Simulation summary

When the reaction ZnEt* → Zn* + Et* (further dissociation; following ZnEt2 → ZnEt* + Et*; the grafted Zn is bonded to one Ge of the surface) on Ge(100)-p(2×2) with tilted dimers and no adsorbates (surface supercell of 1.28 nm²) is calculated with transition-state theory on r2SCAN+rVV10 (remark: not checked against measurements), the log10 of the rate constant in s⁻¹ at 100 °C is 6.8, the log10 of the rate constant in s⁻¹ at 200 °C is 7.9, the log10 of the rate constant in s⁻¹ at 300 °C is 8.7 and the log10 of the rate constant in s⁻¹ at 400 °C is 9.2.
We ran transition-state theory on r2SCAN+rVV10 on the etch step (*O)3Si(OH) + HCl(g) → (*O)3SiCl + H2O(g) (HCl replacing OH) on amorphous SiO2 with 1.4 free OH per nm² (at the Si that starts bonded to O at 1.62, O at 1.64, O at 1.64 and O at 1.66 Å, whose 1.62 Å bond breaks, 1.45 nm² cell) (remark: this method missed its lab check on barriers; one patch of a glass that a learned potential made; one site of one small amorphous model; other bonds change too; the surface is metastable, as it has a lower form) and found that its log₁₀ of the surface reaction rate constant k (s⁻¹) from the adsorbed state at 25 °C is -9.8, its log₁₀ of the surface reaction rate constant k (s⁻¹) from the adsorbed state at 250 °C is -0.4 and its log₁₀ of the surface reaction rate constant k (s⁻¹) from the adsorbed state at 600 °C is 4.5.
We ran transition-state theory on rev-vdW-DF2//r2SCAN+rVV10 on the reaction CH3* + H* → CH4(g) (recombinative desorption) at two bonded surface atoms (In-CH3 and N-H) on otherwise clean GaN(10-10) (1.32 nm² cell) (remark: r2SCAN+rVV10 missed its lab check on barriers) and found that its log10 of the rate constant in s⁻¹ at 700 °C is 0.2, its log10 of the rate constant in s⁻¹ at 900 °C is 2.4 and its log10 of the rate constant in s⁻¹ at 1100 °C is 3.9.
When the reaction AsH2C(CH3)3(g) + CH3* → AsHC(CH3)3* + CH4(g) (exchange with a surface group; the molecule's H atom bonds to the surface group's C atom, and the rest of the molecule stays on the surface) at a surface In atom on otherwise clean 2×2-reconstructed InP(111)A (co-adsorbed H on an adjacent P, slab supercell with 1.80 nm² surface area per side) is calculated with transition-state theory on ωB97M-V//r2SCAN+rVV10 (remark: not checked against measurements), the log10 k (s⁻¹) for barrier crossing from the adsorbed state, 400 °C is 4.0, the log10 k (s⁻¹) for barrier crossing from the adsorbed state, 550 °C is 5.5 and the log10 k (s⁻¹) for barrier crossing from the adsorbed state, 700 °C is 6.5.
We ran transition-state theory on rev-vdW-DF2//r2SCAN+rVV10 on the reaction SiH3* → SiH2* + H* (decomposition of an adsorbed fragment; the group's H moves to a surface In atom that is two bonds from its site, and its Si atom bonds to a surface As atom that is bonded to its site) at two bonded surface atoms (In-SiH3 and As-H) on otherwise uncovered (110) surface of InAs (surface supercell of 1.57 nm²) (remark: r2SCAN+rVV10 missed its lab check on barriers) and found that its log10 of the rate constant in s⁻¹ at 400 °C is 1.1, its log10 of the rate constant in s⁻¹ at 550 °C is 3.1 and its log10 of the rate constant in s⁻¹ at 700 °C is 4.4.
We ran transition-state theory on rev-vdW-DF2//r2SCAN+rVV10 on the reaction OH* + NH3 → NH2* + H2O (surface group's replacement) on hydroxylated wurtzite ZnO(0001), with 5.6 bridging OH per nm² (1.08 nm² cell) (remark: not checked against measurements; the polar slab has an unscreened field; the product isn't quite the equation's; the products lie above the transition state) and found that its log10 k (s⁻¹) for barrier crossing from the adsorbed state, 100 °C is 8.1, its log10 k (s⁻¹) for barrier crossing from the adsorbed state, 200 °C is 8.9, its log10 k (s⁻¹) for barrier crossing from the adsorbed state, 300 °C is 9.5 and its log10 k (s⁻¹) for barrier crossing from the adsorbed state, 400 °C is 9.9.
When the reaction N-W(NtBu)2(NMe2)* + NH3 + NH3 → N-W(NtBu)2(NH2)* + HNMe2 + NH3 (co-reactant's ligand exchange; following N-H* + W(NtBu)2(NMe2)2 → N-W(NtBu)2(NMe2)* + HNMe2; the grafted W is bonded to one NH of the surface) on (0001)-oriented beta-Si3N4 with surface concentrations of 6.0 NH2/nm2 and 6.0 NH/nm2 (simulation cell of area 1.50 nm²) is calculated with transition-state theory on r2SCAN+rVV10 (remark: this method missed its lab check on barriers; a higher saddle may lie on the way), the log10 k for the surface reaction of the adsorbed reactant (k in s⁻¹, 100 °C) is -12.6, the log10 k for the surface reaction of the adsorbed reactant (k in s⁻¹, 200 °C) is -7.9, the log10 k for the surface reaction of the adsorbed reactant (k in s⁻¹, 300 °C) is -4.8 and the log10 k for the surface reaction of the adsorbed reactant (k in s⁻¹, 400 °C) is -2.7.
We ran transition-state theory on rev-vdW-DF2//r2SCAN+rVV10 on the reaction MeOH → OMe* + H* (dissociative adsorption) on bare WO3(001) in the monoclinic phase (surface supercell of 1.08 nm²) (remark: r2SCAN+rVV10 missed its lab check on barriers; the saddle may be that of another motion) and found that its log10 k (s⁻¹) for barrier crossing from the adsorbed state, 400 °C is 4.5.
We ran transition-state theory on HSE06-D3(BJ)//r2SCAN+rVV10 on the reaction Al(CH3)3(g) + H* → Al(CH3)2* + CH4(g) (exchange with a surface group; the two bonds swap partners) at a surface Si atom on H-terminated 3C-SiC(001)-(2×1) (surface supercell of 1.52 nm²) (remark: not checked against measurements) and found that its log10 k (s⁻¹) for barrier crossing from the adsorbed state, 1100 °C is 8.1, its log10 k (s⁻¹) for barrier crossing from the adsorbed state, 1350 °C is 8.9 and its log10 k (s⁻¹) for barrier crossing from the adsorbed state, 1600 °C is 9.4.
When the reaction Ga(CH3)2* → GaCH3* + CH3* (decomposition of an adsorbed fragment; the group's CH3 moves to a surface Ga atom that is bonded to its site, and its Ga atom bonds to a surface Ga atom that is bonded to its site) at two bonded surface atoms (Ga-CH3 and P-Ga(CH3)2) on otherwise clean GaP(110) (1.25 nm² cell) is calculated with transition-state theory on RPBE//r2SCAN+rVV10 (remark: r2SCAN+rVV10 missed its lab check on barriers), the log₁₀(k/s⁻¹) for barrier crossing at 400 °C is 8.7, the log₁₀(k/s⁻¹) for barrier crossing at 550 °C is 9.3 and the log₁₀(k/s⁻¹) for barrier crossing at 700 °C is 9.8.
We ran transition-state theory on RPBE//r2SCAN+rVV10 on the reaction W(CO)5* → W(CO)4* + CO* (further dissociation; following W(CO)6 → W(CO)5* + CO*; the grafted W is bonded to four W of the surface) on clean W(110) (surface supercell of 1.13 nm²) (remark: not checked against measurements; this method's largest rise lies between other states) and found that its log₁₀ of the first-order rate constant for crossing the barrier from the start of the path, in s⁻¹, at 100 °C is 11.4, its log₁₀ of the first-order rate constant for crossing the barrier from the start of the path, in s⁻¹, at 200 °C is 11.8, its log₁₀ of the first-order rate constant for crossing the barrier from the start of the path, in s⁻¹, at 300 °C is 12.0 and its log₁₀ of the first-order rate constant for crossing the barrier from the start of the path, in s⁻¹, at 400 °C is 12.1.
When the reaction CH3* + H* → CH4(g) (recombinative desorption) at two top atoms that face each other across a trough (Al-CH3 and Sb-H) on otherwise uncovered (110) surface of AlSb (surface supercell of 1.61 nm²) is calculated with transition-state theory on ωB97M-V//r2SCAN+rVV10 (remark: r2SCAN+rVV10 missed its lab check on barriers), the log10 of the rate constant in s⁻¹ at 400 °C is 2.2, the log10 of the rate constant in s⁻¹ at 550 °C is 4.1 and the log10 of the rate constant in s⁻¹ at 700 °C is 5.3.
We ran transition-state theory on rev-vdW-DF2//r2SCAN+rVV10 on the reaction B(C2H5)3(g) + H* → B(C2H5)2* + C2H6(g) (exchange with a surface group; the molecule's C atom bonds to the surface group's H atom, and the rest of the molecule stays on the surface) at a surface N adatom on H-covered AlN(0001)-2×2 with N adatoms (simulation cell of area 1.00 nm²) (remark: not checked against measurements; a higher saddle may lie on the way) and found that its log k (k in s⁻¹) for crossing the barrier from an intermediate, 1100 °C is 9.7, its log k (k in s⁻¹) for crossing the barrier from an intermediate, 1350 °C is 10.3 and its log k (k in s⁻¹) for crossing the barrier from an intermediate, 1600 °C is 10.8.
We ran transition-state theory on r2SCAN+rVV10 on the reaction H* + H* → H2(g) (recombinative desorption) at two top atoms that face each other across a trough (Ga-H and As-H) on otherwise clean GaAs(110) (1.35 nm² cell) (remark: this method missed its lab check on barriers) and found that its log10 of the rate constant in s⁻¹ at 400 °C is 8.5, its log10 of the rate constant in s⁻¹ at 550 °C is 9.3 and its log10 of the rate constant in s⁻¹ at 700 °C is 9.9.
We ran transition-state theory on rev-vdW-DF2//r2SCAN+rVV10 on the reaction Ga(CH3)2* + H* → GaCH3* + CH4(g) (elimination from an adsorbed fragment; the group's CH3 leaves with the other site's H, and its Ga atom bonds to that site) at neighbouring atoms of two dimers in one row (Si-Ga(CH3)2 and Si-H) on otherwise H-covered Si(001)-2×1 (2.36 nm² cell) (remark: not checked against measurements) and found that its log₁₀(k/s⁻¹) for barrier crossing at 400 °C is -0.6, its log₁₀(k/s⁻¹) for barrier crossing at 600 °C is 2.3, its log₁₀(k/s⁻¹) for barrier crossing at 800 °C is 4.2 and its log₁₀(k/s⁻¹) for barrier crossing at 1000 °C is 5.5.
When the reaction (O)2AlMe* + H2O → (O)2Al(OH)* + CH4 (co-reactant's ligand exchange; following O-H* + AlMe3 → O-AlMe2* + CH4 and then O-H* + O-AlMe2* → (O)2AlMe* + CH4; the grafted Al is bonded to two O and one OH of the surface) on α-phase Al2O3(0001) surface after hydroxylation, with an areal density of bridging OH of 15.3 nm⁻² (surface supercell of 1.37 nm²) is calculated with transition-state theory on ωB97M-V//r2SCAN+rVV10 (remark: r2SCAN+rVV10 missed its lab check on barriers), the log10 k (s⁻¹) for barrier crossing from the adsorbed state, 300 °C is 1.8 and the log10 k (s⁻¹) for barrier crossing from the adsorbed state, 400 °C is 3.3.